## interstitial N near the interface of amorphous HfO2 on amorphous InGaZn4O7, 0.6 Å into the amorphous HfO2 from interface 2, bonded to 3 O at charge +5, bonded to 1 Hf + 1 In + 1 O + 1 Zn at charge -1
HISS results
remark: one site in one model; includes a wider rearrangement of the stack; not converged with the cell's size; its depth differs with its charge; the same calculation in HSE06 missed its lab check
Hubbard U of the defect level, U_eff, with q = +4 as the middle charge state: 0.50 eV
Hubbard U of the defect level, U_eff, with q = +3 as the middle charge state: 0.65 eV
Hubbard U of the defect level, U_eff, with q = +2 as the middle charge state: 0.45 eV

## near-interface Hf_Si in SiO2/4H-SiC (polar faces), 2.5 Å into the amorphous SiO2 from interface 2, the C face, (000-1), of 4H-SiC against SiO2, at a site bonded to 1 C + 3 O
r2SCAN results
remark: one site in one model; includes a wider rearrangement of the stack; its rebonding leaves an atom further out short of a bond; the same calculation in HSE06 missed its lab check
Hubbard U of the defect level, U_eff, with q = 0 as the middle charge state: -0.61 eV
Hubbard U of the defect level, U_eff, with q = -1 as the middle charge state: 1.44 eV

## interstitial O near the interface of monoclinic HfO2(001) on amorphous SiO2, 5.1 Å into the monoclinic HfO2 from interface 2, bonded to 3 Hf + 1 O at charge +2, bonded to 3 Hf at charge -2
TASK results
remark: one site in one model; the defect moves or rebonds away from this site; not converged with the cell's size; the same calculation in HSE06 missed its lab check
Hubbard U of the defect level, U_eff, with q = +1 as the middle charge state: 0.12 eV

## missing N atom near the interface of a SiO2 film on GaN(1-100), 4.4 Å into the GaN from interface 1, site bonded to 4 Ga
r2SCAN results
remark: one site in one model; the same calculation in HSE06 missed its lab check
Hubbard U of the defect level, U_eff, with q = +2 as the middle charge state: 0.00 eV
Hubbard U of the defect level, U_eff, with q = +1 as the middle charge state: 2.42 eV
Hubbard U of the defect level, U_eff, with q = 0 as the middle charge state: 0.23 eV